Simulation summary

r2SCAN on r2SCAN+rVV10 geometries gives a Ta atom (in C10H31N5Ta; bonded to 5 N, and to O of the surface) of reacted Ta(NMe2)5 (turned into C10H31N5Ta (with H from the slab, on Ga and O)) on a-InGaZnO<sub>4</sub> with OH coverage of 6.9 nm⁻² (surface coverage 0.86 nm⁻²) (remark: one small patch, and a learned potential made the glass; the surface is metastable, as it has a lower form; other products may be lower) an initial-state Bader charge of Ta (no core hole) of 2.66 e, a Bader charge of Ta with the core hole (hole charge included) of 2.37 e and a number of electrons gained by the adsorbate on core-hole formation from Bader analysis, which overestimates the charge transfer of 0.29.
r2SCAN gives Ta_i in amorphous Ta<sub>2</sub>N (inserted into the largest voids, then relaxed, average over sites) (remark: a learned potential made the glass) a Q<sub>B</sub>(Ta) at the TS of the lowest-E<sub>a</sub> hop of 0.77 e, an atoms-in-molecules (AIM) volume of Ta at the saddle of the easiest diffusion jump of 16.2 Å^3, a magnetic moment of Ta at the easiest hop's saddle of 0.0 μ_B and a d<sub>NN</sub>(Ta) at the saddle point of the lowest-barrier hop of 2.08 Å.
r2SCAN on r2SCAN+rVV10 geometries gives a surface Ta atom (bonded to H and 5 N, and to B of the adsorbate; 0.6 Å below the adsorbate-free surface's top heavy atom; one of 2 alike) beside reacted B2H6 (rearranged) on clean cubic TaN(100) in a distorted geometry (surface coverage 0.65 nm⁻²) (remark: the thin slab distorts; the surface is metastable, as it has a lower form; other products may be lower) an initial-state Bader charge of Ta (no core hole) of 1.70 e, a Bader charge of Ta with the core hole (hole charge included) of 1.20 e and an initial-state ΔBE(Ta 4f7/2) range across like atoms (max − min) of 0.08 eV.
rev-vdW-DF2 predicts that single Ta atom on freestanding 1H-TaS<sub>2</sub> monolayer with one S vacancy in the top S layer (as adsorbed, incident from above) has a Bader partial charge of tantalum of 0.72 e, a local magnetic moment on the Ta atom from Hirshfeld partitioning of 0.00 μ_B, a M<sub>tot</sub> of 0 μ_B, a r<sub>min</sub>(Ta–S) of 2.38 Å and a closest Ta-Ta contact of 2.67 Å.
r2SCAN on r2SCAN+rVV10 geometries predicts that a Ta atom (bonded to 4 N) of gaseous (tert-butylimido)tris(dimethylamido)tantalum (Ta(NtBu)(NMe2)3) (isolated gas-phase molecule) has an initial-state Bader charge of Ta (no core hole) of 2.40 e and a Bader charge of Ta with the core hole (hole charge included) of 2.17 e.
r2SCAN on r2SCAN+rVV10 geometries predicts that a surface Ta atom (bonded to H and 10 Ta, and to O of the adsorbate; level with the adsorbate-free surface's top heavy atom) beside reacted MeOH (split into CH3O (on Ta) and H (on Ta)) on pristine Ta(110) (surface coverage 0.81 nm⁻²) (remark: other products may be lower) has an initial-state Bader charge of Ta (no core hole) of 0.39 e and a Bader charge of Ta with the core hole (hole charge included) of -0.31 e.
r2SCAN on r2SCAN+rVV10 geometries gives a Ta atom (bonded to 5 Cl, and to Si of the surface) of intact adsorbed TaCl5 on clean (100) surface of silicon with p(2×2) ordering of buckled dimers (surface coverage 0.85 nm⁻²) (remark: partly dissociated, with a bond stretched by over 18%; at best metastable, as a reacted form is lower) an initial-state Bader charge of Ta (no core hole) of 2.13 e.
r2SCAN predicts that Ta substituting for Al at the (112) antiphase boundary in cubic Ru-Al compound RuAl (Pm-3m) (R = 1/2[11-1], after in-plane sliding away from the ideal structure) has a Bader charge of Ta at the site nearest the fault plane of 1.00 e, a shortest interatomic distance from Ta at the site adjacent to the fault plane (closest site) of 2.542 Å, a net atomic charge of Ta from Bader analysis, far from the fault of 1.43 e, a Ta nearest-neighbour distance far from the fault plane of 2.616 Å and a relaxation volume at a bulk-like site far from the fault plane of 5.3 Å^3.
r2SCAN+rVV10 predicts that single Ta atom on Se-deficient freestanding monolayer 1T-PtSe<sub>2</sub>, one Se atom removed from the top surface (as adsorbed, incident from above) has a Bader partial charge of tantalum of 1.45 e, a local magnetic moment on the Ta atom from Hirshfeld partitioning of 0.92 μ_B, a M<sub>tot</sub> of 1 μ_B and a r<sub>min</sub>(Ta–Pt) of 2.45 Å.
r2SCAN+rVV10 gives isolated Ta atom on defective free-standing ML InSe (one V_Se, upper face) (adsorbed from below) a Bader partial charge of tantalum of 1.22 e, a local magnetic moment on the Ta atom from Hirshfeld partitioning of 0.56 μ_B, a M<sub>tot</sub> of 1 μ_B, a r<sub>min</sub>(Ta–Se) of 2.45 Å and a r<sub>min</sub>(Ta–In) of 2.78 Å.
r2SCAN gives an extra Ta atom in amorphous TaB2 (relaxed from the largest voids, mean over sites) (remark: a learned potential made the glass) a Bader partial charge of tantalum at rest, not at the saddle point of 1.26 e, a Ta Bader volume at the local minimum of 12.2 Å^3, an atomic magnetic moment of Ta at a local energy minimum of 0.0 μ_B and a d<sub>min</sub>(Ta–X) at rest, X = any neighbouring atom of 2.22 Å.